DFT results

Task: estimate the r²SCAN on HSE06 geometries result for F on O's site next to Ga on Zr's site in monoclinic ZrO2 (space group P21/c) (charge +1, spin 1/2, on the O site with 3 Zr at a mean 2.09 Å, about C1 symmetry, nucleus: Zr with 7 O at 2.04 to 2.33 Å, 2.33 Å from the atom with the most spin) (remark: a lower, rearranged state exists; the isotropic part lacks core polarization; in a test radical the isotropic part was over 25% off the all-electron value).
Answer: Zr-91 spin-dipolar hyperfine constant A_dip (A∥ = A_iso + 2A_dip) 0.32 MHz

Q: What does r²SCAN on HSE06 geometries give for a N-for-O substitution complexed with a Ga-for-Hf substitution (NO–GaHf) in ordered Hf0.5Zr0.5O2 (space group Pc, No. 7) (polar orthorhombic phase, Hf and Zr in alternate (001) planes, charge +3, spin 1/2, on the O site with 1 Hf and 2 Zr at a mean 2.11 Å, about C1 symmetry, nucleus: Zr with 7 O at 2.03 to 2.36 Å, 3.31 Å from the atom with the most spin) (remark: the isotropic part lacks core polarization; in a test radical the isotropic part was over 25% off the all-electron value)?
A: The Zr-91 spin-dipolar hyperfine constant A_dip (A∥ = A_iso + 2A_dip) is -1.99 MHz.